Relaxed structures from a DFT study of N on O's site in MgZnO2 (Pmc21)

They can include metastable forms and reference structures, such as a clean host or a free molecule. Learned potentials proposed many of the starting structures, and made any amorphous part.

A periodic cell (Mg16NO31Zn16, charge +5), relaxed in HSE06 with forces of up to 0.42 eV/Å left:
64
Lattice="-6.5291 5.614 5.1527 -6.5291 5.614 -5.1527 -6.5291 -5.614 5.1527" pbc="T T T"
O -4.949 3.715 -2.069
O -7.837 4.178 -1.954
O -9.807 6.6 -1.917
N -7.101 5.095 -1.475
Zn -4.56 3.615 -0.186
O -6.989 5.03 -0.24
Zn -11.119 9.372 -0.213
Mg -9.794 0.947 0.022
Mg -6.484 0.962 0.017
Zn -11.501 3.81 0.025
Mg -13.025 6.596 0.008
Mg -3.213 0.95 0.072
Mg -9.847 6.684 0.057
O -13.056 10.283 0.108
Zn -8.461 3.641 0.478
O -8.14 1.841 0.578
O -11.422 1.896 0.599
O -4.859 1.897 0.559
O -13.066 4.771 0.665
O -9.889 4.81 0.654
O -11.527 7.672 0.702
Mg -12.871 9.151 1.69
Zn -4.945 1.872 2.525
Zn -11.107 2.045 2.483
Zn -14.989 2.102 2.501
Mg -9.825 -0.922 2.572
Mg -6.533 -0.938 2.604
Mg -3.349 -0.82 2.574
Zn -8.103 1.766 2.589
Mg -13.034 4.641 2.614
Mg -9.858 4.738 2.626
Zn -14.683 7.091 2.581
Zn -11.293 7.379 2.69
O -8.22 3.725 2.974
O -4.852 3.745 3.034
O -8.183 -1.783 3.219
O -4.862 -1.798 3.223
O -9.769 0.936 3.216
O -6.495 0.929 3.217
O -14.709 3.834 3.186
O -11.427 3.751 3.216
Mg -6.528 4.632 3.213
O -16.328 6.531 3.222
O -13 6.551 3.197
O -9.721 6.525 3.289
Zn -8.367 3.769 4.984
Mg -6.514 -4.573 5.106
Zn -8.105 -1.793 5.169
Mg -9.753 1.032 5.17
Zn -14.64 3.814 5.184
Zn -11.454 3.771 5.198
O -9.783 -0.844 5.718
O -8.114 -3.71 5.783
O -11.349 1.912 5.802
O -14.766 1.959 5.816
O -16.28 4.743 5.779
O -13.032 4.732 5.796
O -9.798 4.712 5.802
O -8.032 2.049 5.889
Mg -13.063 1.149 5.977
Mg -9.813 -0.91 7.661
Zn -14.791 2.005 7.815
Zn -11.3 1.991 7.796
O -13.041 0.955 8.07

A periodic cell (Mg16NO31Zn16, charge +5), relaxed in DD-RSH-CAM with forces of up to 0.35 eV/Å left:
64
Lattice="-6.5291 5.614 5.1527 -6.5291 5.614 -5.1527 -6.5291 -5.614 5.1527" pbc="T T T"
O -4.911 3.692 -2.085
O -7.812 4.206 -1.935
O -9.818 6.611 -1.917
N -7.11 5.1 -1.444
Zn -4.558 3.607 -0.195
O -6.988 5.023 -0.233
Zn -11.12 9.364 -0.216
Mg -9.784 0.943 0.005
Mg -6.49 0.948 0.023
Zn -11.492 3.822 0.02
Mg -13.025 6.597 0.008
Mg -3.22 0.938 0.058
Mg -9.845 6.67 0.057
O -13.049 10.283 0.112
Zn -8.434 3.652 0.516
O -8.144 1.835 0.595
O -11.411 1.897 0.582
O -4.859 1.887 0.558
O -13.063 4.773 0.665
O -9.889 4.807 0.67
O -11.532 7.675 0.705
Mg -12.834 9.175 1.692
Zn -4.956 1.881 2.527
Zn -15.006 2.11 2.486
Zn -11.101 2.055 2.468
Mg -9.808 -0.914 2.555
Mg -6.535 -0.933 2.6
Mg -3.381 -0.795 2.558
Zn -8.1 1.761 2.601
Mg -13.035 4.642 2.61
Mg -9.855 4.746 2.632
Zn -14.681 7.078 2.565
Zn -11.305 7.356 2.687
O -8.218 3.73 2.97
O -4.855 3.753 3.035
O -8.181 -1.774 3.218
O -4.866 -1.79 3.218
O -9.774 0.94 3.214
O -6.492 0.926 3.222
O -14.716 3.839 3.176
O -11.421 3.759 3.211
Mg -6.529 4.639 3.233
O -16.334 6.533 3.214
O -13.004 6.538 3.209
O -9.721 6.526 3.288
Zn -8.352 3.76 4.994
Mg -6.514 -4.57 5.119
Zn -8.101 -1.786 5.166
Mg -9.777 1.01 5.16
Zn -14.641 3.809 5.181
Zn -11.453 3.768 5.196
O -9.781 -0.856 5.722
O -8.128 -3.716 5.769
O -11.356 1.906 5.806
O -14.774 1.955 5.823
O -16.279 4.743 5.767
O -13.033 4.722 5.796
O -9.794 4.709 5.796
O -8.037 2.039 5.882
Mg -13.073 1.152 5.991
Mg -9.82 -0.9 7.661
Zn -14.791 2.009 7.823
Zn -11.309 1.992 7.8
O -13.049 0.953 8.071

A periodic cell (Mg16NO31Zn16, charge +4, net moment 1 μB), relaxed in DD-RSH-CAM with forces of up to 0.11 eV/Å left:
64
Lattice="-6.5291 5.614 5.1527 -6.5291 5.614 -5.1527 -6.5291 -5.614 5.1527" pbc="T T T"
Mg -6.323 4.307 -3.091
O -4.824 3.723 -2.112
O -9.832 6.614 -1.957
O -7.936 4.239 -1.837
N -7.153 5.225 -1.345
Zn -4.728 3.674 -0.173
O -6.772 4.896 -0.122
Zn -11.188 9.262 -0.101
Mg -9.787 0.917 -0.008
Mg -6.508 0.942 0.008
Mg -3.271 0.954 0.031
Zn -11.469 3.827 0.013
Mg -13.034 6.575 -0.011
Mg -9.788 6.596 0.012
O -13.052 10.341 0.208
Zn -8.349 3.64 0.315
O -8.163 1.815 0.602
O -11.42 1.882 0.567
O -4.902 1.91 0.56
O -11.434 7.493 0.604
O -13.068 4.737 0.65
O -9.834 4.741 0.656
Zn -11.078 2.078 2.442
Mg -9.726 -0.926 2.543
Zn -4.964 1.89 2.535
Zn -14.998 2.087 2.476
Zn -14.653 7.128 2.487
Mg -6.5 -0.936 2.583
Mg -3.31 -0.814 2.58
Zn -8.107 1.803 2.602
Mg -13.028 4.648 2.6
Mg -9.811 4.745 2.618
Zn -11.375 7.408 2.568
O -8.21 3.729 3.086
O -4.862 3.753 3.116
O -8.13 -1.798 3.212
O -4.84 -1.799 3.207
O -9.787 0.923 3.179
O -6.51 0.919 3.196
O -14.704 3.82 3.163
O -11.404 3.768 3.198
O -16.301 6.548 3.199
O -13.019 6.531 3.197
Mg -6.531 4.633 3.286
O -9.78 6.548 3.253
Mg -6.532 -4.507 5.046
Mg -9.818 0.964 5.133
Zn -8.326 3.699 5.085
Zn -8.144 -1.785 5.169
Zn -14.64 3.777 5.165
Zn -11.437 3.76 5.191
O -8.15 -3.722 5.748
O -9.831 -0.89 5.736
O -14.747 1.925 5.811
O -11.382 1.892 5.795
O -8.152 1.89 5.765
O -16.29 4.708 5.752
O -13.033 4.709 5.775
O -9.786 4.713 5.802
Mg -13.073 1.058 5.979
Mg -9.829 -0.909 7.691
Zn -14.819 1.991 7.797
Zn -11.294 1.985 7.777
O -13.05 0.945 8.096

A periodic cell (Mg16NO31Zn16, charge +3, net moment 2 μB), relaxed in DD-RSH-CAM with forces of up to 0.24 eV/Å left:
64
Lattice="-6.5291 5.614 5.1527 -6.5291 5.614 -5.1527 -6.5291 -5.614 5.1527" pbc="T T T"
O -6.53 5.505 -3.624
O -9.764 6.526 -1.984
O -8.243 3.675 -1.892
O -4.816 3.675 -1.892
Mg -6.529 4.417 -1.691
Zn -11.077 9.137 -0.138
Mg -9.77 0.914 -0.039
Mg -6.529 0.923 -0.014
Mg -3.288 0.914 -0.038
Zn -11.43 3.836 -0.047
Mg -13.058 6.54 0.011
Mg -9.76 6.51 -0.015
Zn -8.329 3.619 0.096
Zn -4.729 3.619 0.096
O -6.529 4.654 0.396
O -11.388 1.909 0.451
O -8.165 1.784 0.628
O -4.893 1.785 0.628
O -13.058 4.688 0.613
O -9.813 4.696 0.643
O -11.41 7.434 0.576
N -13.058 0.718 2.433
Zn -14.922 2.005 2.396
Zn -11.194 2.005 2.396
Mg -6.529 -0.95 2.549
Mg -6.529 4.529 2.502
Mg -9.816 -0.955 2.559
Mg -3.242 -0.955 2.559
Zn -8.135 1.776 2.585
Zn -4.923 1.776 2.585
Mg -16.306 4.693 2.577
Mg -13.058 4.659 2.57
Mg -9.811 4.693 2.577
Zn -14.679 7.445 2.573
Zn -11.438 7.445 2.573
O -8.165 -1.825 3.141
O -4.893 -1.825 3.141
O -8.166 3.725 3.14
O -4.892 3.725 3.14
O -9.823 0.912 3.169
O -6.529 0.891 3.212
O -14.697 3.739 3.155
O -11.419 3.739 3.155
O -16.302 6.515 3.179
O -13.058 6.524 3.174
O -9.814 6.515 3.179
Mg -6.529 -4.353 4.901
Zn -8.51 3.523 5.014
Zn -8.158 -1.778 5.106
Mg -9.827 0.896 5.138
Zn -14.64 3.736 5.143
Zn -11.477 3.736 5.143
O -8.2 -3.705 5.603
O -8.178 1.819 5.729
O -16.319 4.68 5.742
O -13.058 4.685 5.743
O -9.797 4.68 5.742
O -9.775 -0.918 5.796
O -14.732 1.872 5.754
O -11.385 1.872 5.754
Mg -13.058 0.981 5.871
Zn -14.836 1.945 7.742
Zn -11.28 1.945 7.742
O -13.058 0.878 8.074

A periodic cell (Mg16NO31Zn16, charge +2, net moment 1 μB), relaxed in DD-RSH-CAM with forces of up to 0.14 eV/Å left:
64
Lattice="-6.5291 5.614 5.1527 -6.5291 5.614 -5.1527 -6.5291 -5.614 5.1527" pbc="T T T"
O -6.529 5.513 -3.667
Mg -9.759 4.668 -2.584
O -9.746 6.542 -1.989
O -8.236 3.654 -1.909
O -4.822 3.654 -1.909
Mg -6.529 4.477 -1.903
Zn -11.419 3.834 -0.052
Zn -11.094 9.162 -0.119
Mg -9.774 0.927 -0.034
Mg -6.529 0.926 -0.014
Mg -3.284 0.927 -0.034
Mg -9.746 6.52 -0.02
Zn -8.28 3.64 0.068
Zn -4.779 3.641 0.068
O -11.367 1.936 0.431
O -6.529 4.631 0.466
O -8.16 1.793 0.616
O -4.898 1.793 0.615
O -13.058 4.699 0.605
O -9.792 4.703 0.629
O -11.407 7.438 0.567
Zn -14.774 1.947 2.409
Zn -11.342 1.947 2.409
Mg -6.529 4.562 2.536
Mg -9.828 -0.946 2.568
Mg -6.529 -0.942 2.55
N -13.058 0.73 2.56
Zn -8.159 1.788 2.577
Zn -4.899 1.788 2.577
Mg -13.058 4.644 2.567
Mg -16.309 4.67 2.567
Mg -9.808 4.67 2.568
Zn -14.687 7.432 2.571
Zn -11.43 7.432 2.571
O -8.17 -1.818 3.128
O -4.889 -1.818 3.128
O -9.842 0.928 3.164
O -6.529 0.906 3.198
O -14.698 3.737 3.155
O -11.419 3.737 3.155
O -8.162 3.724 3.157
O -4.896 3.724 3.157
O -16.304 6.5 3.175
O -13.058 6.509 3.17
O -9.812 6.5 3.175
Zn -8.493 3.548 5.034
Mg -6.529 -4.441 5.057
Zn -8.168 -1.78 5.101
Mg -9.841 0.907 5.132
Mg -6.529 0.932 5.149
Zn -14.642 3.734 5.141
Zn -11.475 3.734 5.141
O -8.221 -3.678 5.584
Mg -13.058 0.952 5.733
O -8.18 1.824 5.72
O -16.309 4.685 5.748
O -13.058 4.687 5.743
O -9.807 4.685 5.749
O -9.796 -0.911 5.782
O -14.715 1.871 5.775
O -11.402 1.871 5.775
Zn -14.789 1.919 7.785
Zn -11.327 1.919 7.785
O -13.058 0.883 8.162

A periodic cell (Mg16NO31Zn16, charge +1, net moment 2 μB), relaxed in DD-RSH-CAM with forces of up to 0.13 eV/Å left:
64
Lattice="-6.5291 5.614 5.1527 -6.5291 5.614 -5.1527 -6.5291 -5.614 5.1527" pbc="T T T"
Mg -6.525 4.448 -2.621
Mg -9.783 4.667 -2.581
O -8.182 3.719 -1.984
O -4.872 3.715 -1.983
O -9.763 6.545 -1.98
Mg -9.788 0.941 -0.005
Mg -3.272 0.942 -0.003
Mg -6.53 0.951 -0.002
Zn -8.17 3.726 0.007
Zn -4.89 3.726 0.008
Zn -11.428 3.778 -0.017
Mg -13.059 6.56 0.005
Mg -9.793 6.565 -0.004
Zn -11.408 9.344 -0.005
O -8.167 1.847 0.599
O -4.894 1.847 0.599
O -11.434 1.866 0.569
O -13.059 4.692 0.609
O -9.787 4.699 0.603
O -6.53 4.665 0.637
O -11.425 7.464 0.585
O -13.059 10.297 0.593
Zn -14.841 2.022 2.501
Zn -11.268 2.02 2.496
Mg -9.803 -0.949 2.571
Mg -6.53 -0.934 2.563
Zn -8.145 1.859 2.581
Zn -4.912 1.86 2.581
Mg -6.531 4.621 2.612
Mg -13.06 4.691 2.574
Mg -9.769 4.697 2.571
Zn -14.71 7.448 2.575
Zn -11.407 7.446 2.574
N -13.069 0.87 3.088
O -8.159 -1.834 3.159
O -4.899 -1.833 3.158
O -9.825 0.93 3.173
O -6.529 0.919 3.19
O -8.174 3.741 3.165
O -4.887 3.742 3.165
O -14.709 3.813 3.166
O -11.412 3.807 3.165
O -16.34 6.539 3.19
O -13.059 6.546 3.182
O -9.778 6.536 3.191
Mg -6.532 -4.676 5.119
Zn -8.162 -1.836 5.137
Mg -9.796 0.951 5.149
Zn -8.18 3.731 5.149
Zn -14.694 3.764 5.165
Zn -11.425 3.764 5.165
Mg -13.06 0.936 5.461
O -8.157 -3.747 5.721
O -14.7 1.868 5.746
O -11.42 1.867 5.743
O -8.164 1.85 5.738
O -9.803 -0.914 5.756
O -16.332 4.699 5.761
O -13.059 4.697 5.751
O -9.787 4.698 5.76
Mg -9.821 -0.915 7.723
Zn -14.717 1.904 7.757
Zn -11.402 1.905 7.755
O -13.059 0.918 8.276

A periodic cell (Mg16NO31Zn16, net moment 1 μB), relaxed in DD-RSH-CAM with forces of up to 0.15 eV/Å left:
64
Lattice="-6.5291 5.614 5.1527 -6.5291 5.614 -5.1527 -6.5291 -5.614 5.1527" pbc="T T T"
Mg -9.79 4.673 -2.571
Mg -6.53 4.575 -2.545
O -8.178 3.727 -1.983
O -4.881 3.726 -1.982
O -9.822 6.54 -1.974
Mg -9.79 0.946 -0.003
Mg -6.53 0.945 -0.004
Mg -3.269 0.946 -0.002
Mg -13.059 0.963 0.008
Zn -8.173 3.73 0.006
Zn -4.887 3.73 0.006
Zn -11.423 3.762 -0.006
Mg -13.059 6.569 0.004
Mg -9.795 6.57 -0.011
Zn -11.426 9.367 0.009
O -8.159 1.849 0.585
O -4.901 1.848 0.586
O -11.412 1.874 0.551
O -13.059 4.704 0.604
O -9.786 4.707 0.605
O -6.53 4.665 0.623
O -11.425 7.476 0.585
O -13.059 10.322 0.639
Mg -9.798 -0.941 2.582
Mg -6.53 -0.94 2.573
Zn -14.732 1.91 2.553
Zn -11.385 1.909 2.552
Zn -8.151 1.873 2.577
Zn -4.909 1.873 2.577
Mg -13.059 4.66 2.575
Mg -9.782 4.673 2.575
Mg -6.53 4.659 2.594
Zn -14.701 7.461 2.576
Zn -11.417 7.46 2.576
N -13.059 0.978 3.1
O -8.16 -1.847 3.154
O -4.899 -1.847 3.153
O -9.767 0.926 3.179
O -6.53 0.92 3.19
O -14.709 3.792 3.166
O -11.409 3.792 3.165
O -8.158 3.761 3.169
O -4.902 3.761 3.169
O -16.336 6.532 3.18
O -13.059 6.528 3.18
O -9.781 6.532 3.18
Zn -8.166 -1.852 5.147
Mg -9.794 0.956 5.142
Mg -13.06 0.907 5.232
Zn -14.693 3.748 5.151
Zn -11.425 3.748 5.151
Zn -8.164 3.753 5.161
O -8.177 -3.74 5.705
O -14.682 1.851 5.733
O -11.437 1.85 5.732
O -8.165 1.863 5.738
O -9.804 -0.907 5.758
O -16.323 4.696 5.766
O -13.059 4.694 5.757
O -9.795 4.696 5.766
Mg -9.807 -0.941 7.727
Zn -14.69 1.881 7.737
Zn -11.428 1.881 7.736
O -13.059 0.917 8.333

A periodic cell (Mg16NO31Zn16, charge -1), relaxed in DD-RSH-CAM with forces of up to 0.17 eV/Å left:
64
Lattice="-6.5291 5.614 5.1527 -6.5291 5.614 -5.1527 -6.5291 -5.614 5.1527" pbc="T T T"
Mg -9.783 4.677 -2.569
Mg -6.529 4.651 -2.592
O -8.171 3.717 -1.996
O -4.889 3.717 -1.995
O -9.834 6.541 -1.972
Mg -6.53 0.943 -0.018
Mg -9.785 0.951 0.001
Mg -3.275 0.951 0.001
Zn -11.417 3.757 -0.003
Zn -8.142 3.759 -0.006
Zn -4.918 3.758 -0.006
Mg -9.777 6.572 -0.011
Zn -11.416 9.353 -0.005
Mg -13.059 0.956 0.108
O -11.388 1.887 0.54
O -8.147 1.86 0.57
O -4.913 1.86 0.57
O -13.059 4.699 0.605
O -9.78 4.708 0.595
O -11.422 7.462 0.577
O -13.06 10.262 0.57
O -6.53 4.692 0.657
Mg -9.807 -0.937 2.583
Mg -6.53 -0.937 2.57
Zn -14.65 1.852 2.587
Zn -11.468 1.852 2.587
Zn -8.159 1.876 2.564
Zn -4.901 1.876 2.564
Mg -13.059 4.645 2.578
Mg -9.783 4.67 2.564
Mg -6.53 4.686 2.621
Zn -14.7 7.462 2.569
Zn -11.418 7.462 2.569
N -13.059 0.921 3.134
O -8.161 -1.837 3.158
O -4.899 -1.838 3.158
O -9.755 0.927 3.18
O -6.53 0.928 3.179
O -14.716 3.798 3.164
O -11.402 3.798 3.164
O -8.163 3.758 3.159
O -4.897 3.758 3.159
O -16.325 6.526 3.186
O -13.059 6.524 3.169
O -9.793 6.526 3.186
Mg -6.53 0.947 5.147
Mg -13.059 0.952 5.129
Mg -9.812 0.958 5.142
Zn -14.692 3.736 5.146
Zn -11.426 3.737 5.146
Zn -8.174 3.739 5.147
Zn -8.172 -1.857 5.15
O -8.201 -3.727 5.694
O -9.81 -0.906 5.747
O -8.167 1.848 5.73
O -14.699 1.87 5.783
O -11.42 1.871 5.782
O -16.326 4.697 5.765
O -13.059 4.699 5.754
O -9.793 4.697 5.765
Mg -9.806 -0.944 7.716
Zn -14.681 1.874 7.768
Zn -11.437 1.874 7.768
O -13.059 0.93 8.399
